Calculated properties

cubic Cu (copper) (#225), Zn_Cu-O_i pair, supercell with 108 lattice sites by RPBE on rescaled r2SCAN geometries (remark: not checked against measurements; only an order of magnitude, with no vibrational entropy) -> log₁₀ K_pair at 100 °C (dilute-limit equilibrium ratio of pair concentration to the product of isolated-solute concentrations, all per host atom) 2.2, log₁₀ K_pair at 400 °C (dilute-limit equilibrium ratio of pair concentration to the product of isolated-solute concentrations, all per host atom) 1.8